Simulation summary

According to r²SCAN+rVV10, SrSn3S4 [Pm] has a stiffness coefficient c46 of 9.8 GPa.
According to DFT (r2SCAN), LaAgAl [C2/m] has a stiffness coefficient c46 of 6.6 GPa.
At the DFT (r2SCAN) level, Li2Ti2CoIrSi2 [P-4m2] shows a stiffness coefficient c11 of 332 GPa, a stiffness coefficient c12 of 53.4 GPa, a stiffness coefficient c13 of 126 GPa, a stiffness coefficient c33 of 275 GPa, a stiffness coefficient c44 of 139 GPa and a stiffness coefficient c66 of 73.5 GPa.
According to DFT (r2SCAN), Ni3Cu7 [C2/m] has a stiffness coefficient c11 of 297 GPa, a stiffness coefficient c12 of 156 GPa, a stiffness coefficient c13 of 98.4 GPa, a stiffness coefficient c22 of 230 GPa, a stiffness coefficient c23 of 163 GPa and a stiffness coefficient c33 of 288 GPa.
According to DFT (r2SCAN), tetragonal intermetallic Nb₄Mo₃Cr [P4/mmm] has a stiffness coefficient c11 of 355 GPa, a stiffness coefficient c12 of 115 GPa, a stiffness coefficient c13 of 124 GPa, a stiffness coefficient c33 of 353 GPa, a stiffness coefficient c44 of 47.2 GPa and a stiffness coefficient c66 of 53.6 GPa.
According to DFT (r2SCAN), xenotime-type holmium orthoarsenate has a stiffness coefficient c11 of 269 GPa, a stiffness coefficient c12 of 44.4 GPa, a stiffness coefficient c13 of 98.9 GPa, a stiffness coefficient c33 of 342 GPa, a stiffness coefficient c44 of 69.5 GPa and a stiffness coefficient c66 of 21.8 GPa.
At the DFT (r2SCAN) level, cubic Bi₂Ca₆ON [Fm-3m] shows a stiffness coefficient c11 of 97.9 GPa, a stiffness coefficient c12 of 36.1 GPa and a stiffness coefficient c44 of 49.4 GPa.
According to DFT (r2SCAN), tetragonal intermetallic Sc₄RuIr₃ [I4/mmm] has a stiffness coefficient c11 of 288 GPa, a stiffness coefficient c12 of 123 GPa, a stiffness coefficient c13 of 113 GPa, a stiffness coefficient c33 of 298 GPa, a stiffness coefficient c44 of 82.6 GPa and a stiffness coefficient c66 of 90.4 GPa.
According to r²SCAN+rVV10, orthorhombic Ca₃SbP [Cmcm] has a stiffness coefficient c44 of 30.2 GPa, a stiffness coefficient c55 of 19.5 GPa and a stiffness coefficient c66 of 31.5 GPa.
According to DFT (r2SCAN), cubic intermetallic TaNb [Fd-3m] has a stiffness coefficient c11 of 263 GPa, a stiffness coefficient c12 of 152 GPa and a stiffness coefficient c44 of 45.6 GPa.
According to DFT (r2SCAN), triclinic calcium silver tungsten oxide (CaAgW₂O₈) [P-1] has a stiffness coefficient c11 of 196 GPa, a stiffness coefficient c12 of 49.1 GPa, a stiffness coefficient c13 of 95.3 GPa, a stiffness coefficient c22 of 78.6 GPa, a stiffness coefficient c23 of 45.2 GPa and a stiffness coefficient c33 of 217 GPa.
At the DFT (r2SCAN) level, tetragonal intermetallic Ni₄Ir [I4/m] shows a stiffness coefficient c16 of -38.9 GPa.
At the r²SCAN+rVV10 level, orthorhombic cesium magnesium gold sulfide (CsMgAuS₂) [Cmme] shows a stiffness coefficient c44 of 18.7 GPa, a stiffness coefficient c55 of 13.2 GPa and a stiffness coefficient c66 of 7.4 GPa.
At the DFT (r2SCAN) level, monoclinic europium vanadium oxide (EuV₂O₆) [C2/m] shows a stiffness coefficient c11 of 43.6 GPa, a stiffness coefficient c12 of 5.8 GPa, a stiffness coefficient c13 of 25.8 GPa, a stiffness coefficient c22 of 169 GPa, a stiffness coefficient c23 of 35.5 GPa and a stiffness coefficient c33 of 63.3 GPa.
At the DFT (r2SCAN) level, monoclinic CuAs₂O₆ [C2/c] (remark: elastically unstable) shows a stiffness coefficient c44 of 34.9 GPa, a stiffness coefficient c55 of 43.3 GPa, a stiffness coefficient c66 of -17.8 GPa, a stiffness coefficient c15 of 7.5 GPa, a stiffness coefficient c25 of -2.9 GPa and a stiffness coefficient c35 of -8.7 GPa.
According to DFT (r2SCAN), monoclinic intermetallic Y₄FeZn [C2/c] has a stiffness coefficient c11 of 76.5 GPa, a stiffness coefficient c12 of 30.1 GPa, a stiffness coefficient c13 of 36.8 GPa, a stiffness coefficient c22 of 79.0 GPa, a stiffness coefficient c23 of 33.8 GPa and a stiffness coefficient c33 of 64.0 GPa.